{"compound": "Sn2MgF6", "space_group": "P21/c", "system": "(001) slab, outermost layer Sn, subsurface F, from the bulk band edges", "method": "r2SCAN meta-GGA", "electron affinity [eV]": 2.27}
{"compound": "Y3Si2O8Cl", "space_group": "Pnma", "system": "(010) slab, outermost layer O, subsurface YO, from the bulk band edges", "method": "r2SCAN meta-GGA", "electron affinity [eV]": 2.51}
{"compound": "VAg3Se2S2", "space_group": "Cmm2", "system": "(201) slab, outermost layer 2 S, subsurface V, from the bulk band edges", "method": "HSE06 hybrid DFT", "electron affinity [eV]": 4.45}
{"compound": "C8H7NdO9", "space_group": "P-1", "system": "(010) slab, outermost layer Nd, subsurface HO3, from the bulk band edges", "method": "HSE06 hybrid DFT", "remark": "4f levels left out", "electron affinity [eV]": 0.78}
{"compound": "WSr3O6", "space_group": "P21/c", "system": "(10-1) slab, outermost layer O, subsurface O, O and Sr, from the bulk band edges", "method": "r2SCAN meta-GGA", "electron affinity [eV]": 2.43}
{"compound": "GaCuSeS", "space_group": "Cc", "system": "(11-1) slab, outermost layer Cu, subsurface S and Cu, from the bulk band edges", "method": "HSE06 hybrid DFT", "electron affinity [eV]": 3.90}
{"compound": "Al2(CN2)3", "space_group": "R-3c", "system": "(01-12) surface, ending in N over C, from the bulk band edges", "method": "r2SCAN meta-GGA", "electron affinity [eV]": 3.70}
{"compound": "CdMgSi2As4", "space_group": "I-4", "system": "(101) slab, outermost layer a half-occupied layer of As, subsurface Mg, from the bulk band edges", "method": "HSE06 hybrid DFT", "electron affinity [eV]": 3.14}